Simulation summary

formula, symmetry, system, theory, remark, result
IrCo2, "P-3m1, no. 164", -, r²SCAN, -, calculated VBM–CBM gap 0.0 eV
TiIrO4, "Cmmm, no. 65", "point defect In_Ir, 1 of 4 replaced", r²SCAN, -, cell parameter a 6.496 Å; b 6.515 Å; lattice parameter c 3.073 Å; mean distance between the dopant and its 6 nearest neighbours 2.116 Å; atomic volume change ΔΩ/Ω_0 2.262 %
NaFeO2, R-3m, "(11-20) surface, 7.1 Å film", RPBE, doubtful: it includes the strain energy of another functional's geometry, γ_surf 0.6 J m-2
Fe, Im-3m, "(110) surface, 13.6 Å film", LDA, -, spin polarization around the Fermi energy 22.23 %; maximum atom-resolved spin moment 2.166 μ_B